We ran transition-state theory on rev-vdW-DF2//r2SCAN+rVV10 on Mo(CO)6 adsorbed on dehydrated amorphous SiO<sub>2</sub> with 1.4 free OH groups per nm² and strained, exposed Si atoms (1.45 nm² cell) (remark: not checked against measurements; one patch of a glass that a learned potential made; the slab has a lower form) and found that its log10 of the first-order rate constant for molecular desorption in s⁻¹ at 150 °C is 12.3.